Calculated properties

## amorphous InGaZnO4 with 6.9 OH groups per square nanometer, reaction O-H* + O-Zr(NMe2)3* → (O)2Zr(NMe2)2* + HNMe2 (later ligand exchange; following O-H* + Zr(NMe2)4 → O-Zr(NMe2)3* + HNMe2; the grafted Zr is bonded to one O and one OH of the surface), 1.16 nm² surface cell
r²SCAN+rVV10 results
remark: may be largely strain; one patch of a glass that a learned potential made; other bonds change too
ZPE(separated products) − ZPE(initial state): -0.02 eV

## amorphous Si44O66 (SiOₓ, x = 1.5), reaction Si-Si + NH3 → Si-NH2 + H-Si of one molecule with one Si-Si bond, scission of a representative 2.33 Å Si–Si bond, attacked end attached to 3 O and 1 Si, leaving end to 1 O and 3 Si at 104°, 108° and 114° relative to the scissile bond
r²SCAN+rVV10 results
remark: the glass is a bond-switching model
reaction-energy zero-point correction ΔZPE (free gas and pristine glass as reference): 0.03 eV

## otherwise Cl-covered Si(001)-2×1, reaction GeH2(g) → GeH2* (addition to dangling bonds; the Ge atom bridges the two sites) at the two atoms of one dimer (bare Ge and bare Ge), 2.36 nm² cell
r²SCAN+rVV10 results
difference in zero-point energy between the product and the separated reactants (product minus reactants): 0.15 eV

## (2×1) Si(100) with H on every dimer atom, one each, etch step F2(g) → F (on a further Si and a further Si) + F (on a further Si), with the surface's Si-Si parted (the first reaction of F2 near the Si-Ge back bond of (*Ge)2(*SiH)SiH; Ge in place of two of the site's Si neighbours), 1.18 nm² surface cell
r²SCAN+rVV10 results
reaction ZPE change, ΔZPE_rxn (product minus separated reactants): 0.05 eV